transition-state theory on r2SCAN+rVV10 (no better than guessing on published processes) predicts that the initial uptake of bis(ethylcyclopentadienyl)ruthenium after the inhibitor aniline (100 Pa; a full layer wherever it stays) on bare Ru(0001) versus amorphous Ta2O5 with 4.7 OH per nm² (precursor at 10 Pa) (remark: this method missed its lab check on sticking probabilities; first steps on ideal surfaces, not a film's selectivity; one patch of a glass that a learned potential made; the slab has a lower form; this approach missed its lab check on selectivity; uptake on Ru(0001) may be too high; uptake on Ta2O5 is rough) has a log10 of the uptake rate on Ru(0001) over that on Ta2O5 (250 °C) of 36.4 and a log10 of the uptake rate on Ru(0001) over that on Ta2O5 (350 °C) of 31.5.